First-principles data

Within r²SCAN+rVV10, ZB Al0.75Sc0.25N containing 16.7% gadolinium (cation basis) (zero stress, one Al28Sc12Gd8N48 special quasirandom structure (SQS)) is found to have an effective coordination number of Al of 4.0, a mean bond length of Al of 1.924 Å, an effective coordination number of Sc of 4.0, a mean bond length of Sc of 2.079 Å, an effective coordination number of Gd of 4.0 and a mean bond length of Gd of 2.248 Å.
The reaction SiHCl(g) + H* → SiH2Cl* (insertion in a surface bond) at a surface Si atom on H:Si(111) surface (1.15 nm² supercell) was studied in r²SCAN+rVV10 (remark: so low a frequency is only rough), where its lower bound on the transition state's imaginary frequency equals 169 cm-1.
Within PBEsol on r²SCAN+rVV10 geometries, an isolated slab with 6 metal-atom layers built from bulk ferroelectric Pca21 Hf0.5Zr0.5O2 in the (001) orientation (polar axis c, Hf and Zr in alternate planes, 1×2 cell, with 2 × (OH⁻ added on the positive face and H⁺ added on the negative face), doped with 1 Ti for Hf per 53 Å² cell, dopants in the middle layers) (remark: not checked against measurements) is found to have a solution energy (taking up rutile TiO2 and giving off monoclinic HfO2) of 0.195 eV per Ti.
Within HSE06 on r²SCAN geometries, a Zn atom (bonded to 5 O; 3.06 Å from the defect) at interstitial H (charge -1; as H on metal; nearest metals In at 1.9 Å, In at 2.1 Å, Ga at 2.2 Å, Zn at 3.0 Å and Zn at 3.1 Å) in amorphous In-Ga-Zn-O (In:Ga:Zn = 5:1:3) (remark: such values missed their lab check; a learned potential made the glass; usually not the lowest form at this charge) is found to have a quadrupole coupling C_Q of ⁶⁷Zn of 12.8 MHz.
Within r²SCAN molecular dynamics, one impact of a neutral 14 eV Ar atom on (0001) facet of a graphite crystal (incidence angle 60° from the surface normal, impact parameters 1.38 and 1.31 Å to two top-layer C atoms, slab at 0 K, depth measured from the topmost host atom, positive inward) (remark: one trajectory, not a mean) is found to have a depth of the projectile (at 1.3 fs) of -3.40 Å, a depth of the projectile (at 9.2 fs) of -3.07 Å, a depth of the projectile (at 17.1 fs) of -2.75 Å, a depth of the projectile (at 25.1 fs) of -2.44 Å, a depth of the projectile (at 33.4 fs) of -2.17 Å and a depth of the projectile (at 42.1 fs) of -1.98 Å.
A C atom (in C4H12N2Sn; bonded to 3 H and N; C-N 1.44 Å) of the adsorbed product of the step O-Sn(NMe2)3* + H → O-Sn(NMe2)2* + HNMe2 (earlier: Sn(NMe2)4 binds at O-H and loses NMe2 as HNMe2) on (101) surface of α-cristobalite SiO2 with a single-silanol density of 4.9 nm⁻² (coverage 0.61 × 10¹⁴ cm⁻²) was studied in r²SCAN ΔSCF on r²SCAN+rVV10 geometries (remark: not checked against measurements; the product may have lower forms), where its core-level C 1s binding-energy shift (relative to C bonded to 3 H and N in gaseous Sn(NMe2)4) equals 0.58 eV, its initial-state part of the C 1s shift (relative to C bonded to 3 H and N in gaseous Sn(NMe2)4) equals 1.42 eV and its final-state (screening) part of the C 1s shift (relative to C bonded to 3 H and N in gaseous Sn(NMe2)4) equals -0.84 eV.
F at an interstitial site in amorphous In-Ga-Zn oxide (In:Ga:Zn = 1:3:2 at. ratio) (fluoride when the charge is -1, F bridging Zn, Zn and In at 2.07, 2.11 and 2.16 Å respectively, Fermi level at the CB minimum, μ_F taken from ½F2) was studied in DD-PBE0 (remark: a learned potential made the glass; not checked against measurements; one site in one model), where its formation energy (charge -1) equals -3.89 eV.
Within r²SCAN ΔSCF, an O atom (neighbours Ga at 1.92 Å (which has 4 O), Zn at 1.97 Å (4 O), Zn at 2.01 Å (4 O), In at 2.26 Å (6 O); 2.45 Å from the defect) at an O vacancy holding one H (charge -1; as H on metal; the missing O was bonded to 1 In and 2 Zn; nearest metals Zn at 1.2 Å, In at 1.9 Å, Zn at 2.1 Å, Ga at 3.1 Å and Zn at 3.7 Å) in low-density amorphous InGaZnO4 (5.53 g/cm³) (remark: not checked against measurements; a learned potential made the glass; metals trap two of the electrons, and in HSE06 such forms are almost never as stable as charge +1; includes a lasting rearrangement of the glass; without the cell's charged background, about 0.2 eV higher per unit of positive charge) is found to have a core-level O 1s binding-energy shift (relative to its element's mean in the defect-free film) of -0.30 eV.